Computed values

[PBEsol] α-cristobalite SiO2(101) slab bearing 4.9 single silanols (≡Si-OH) per square nanometer of surface, band of the antisymmetric C-H stretch of CH3 bonded to Si (6 modes per cell) at the reacting site before the step O-SiMe3* + HfCl4 → O-HfCl3* + SiMe3Cl (earlier: SiMe3(NMe2) binds at O-H and loses NMe2 as HNMe2), lateral cell size 1.6 nm² (remark: such values missed their lab check in r2SCAN+rVV10): intensity-weighted average harmonic wavenumber = 3036 cm^-1
[r2SCAN] HfO2 (Pca21), N on O's site, charge +3, at a 3-fold site of O, C1 symmetry, atom: the defect's N, with 2 O and 3 Hf as neighbours: Einstein wavenumber ν̃_E in the stiffest direction with the remaining atoms held fixed = 802 cm^-1, second-highest vibrational wavenumber from the single-atom partial Hessian (all other atoms frozen) = 695 cm^-1, lowest vibrational wavenumber from the single-atom partial Hessian (all other atoms frozen) = 480 cm^-1